First-principles data

Compound, Symmetry, System, Functional, Remark, Result, measured
MoB, No. 141, -, r2SCAN, -, rms Fermi velocity 6.32 10⁵ m/s; a-axis plasma frequency 5.92 eV; plasma frequency ω_p along b 5.92 eV; plasma frequency for light polarized along c 4.78 eV, -
Ru2SeS3, R-3, -, r2SCAN+rVV10, -, bulk modulus K 178 GPa, -
Rb2LaCl5, Pnma, -, r2SCAN, -, bulk modulus K 19 GPa, -
wolframite-type MnWO₄, -, -, Boltzmann equation in r2SCAN+U, without scattering by spins, "r2SCAN+U Boltzmann-transport phonon thermal conductivity anisotropy factor (highest/lowest direction) at room temperature 2.13; κ_lat along the lowest-conductivity axis (T = 300 K, BTE, r²SCAN+U) 3.61 W m-1 K-1; κ_l,avg at room temperature from r²SCAN+U 5.40 W m-1 K-1", -
Tl₃TaS₄, No. 217, -, HSE06, -, computed E_g 3.27 eV, optical gap 2.6 eV (optical transmittance edge)
ordered Mg₀.₂Zn₀.₈S, No. 156, -, r2SCAN, -, ρ_calc 3.67 g/cm3; energy relative to the most stable decomposition products 18 meV/atom; cohesive energy 3.34 eV atom⁻¹, -
ordered Mg₀.₈Zn₀.₂Se, No. 4, temperature: 300, Boltzmann equation in r2SCAN, -, "average κ_L at room temperature (BTE, r2SCAN) 12.37 W m-1 K-1; lattice thermal conductivity along the least conductive direction at room temperature (BTE, r2SCAN) 11.57 W m-1 K-1; max-to-min anisotropy ratio of the phonon thermal conductivity at room temperature from r²SCAN BTE calculations 1.15; average frequency-normalised phonon linewidth at room temperature (Boltzmann transport, r2SCAN) 0.85 %; ratio of coherence conductivity κ_c to total lattice thermal conductivity κ_L at room temperature (BTE with the r2SCAN functional) 1.57 %", -
spinel ZnMn₂O₄, -, -, r2SCAN, -, bulk modulus K 157 GPa, bulk modulus 197 GPa